Computed values

formula & symmetry & theory & remark & magnetization M [μ_B/atom] \\
\hline
cubic K$_{2}$NiBr$_{6}$ & Fm$\bar{3}$m & r²SCAN+rVV10 & - & 0.44 \\
CsCo2S2 & I4/mmm & r2SCAN & the magnetic order is undecided & 0.00 \\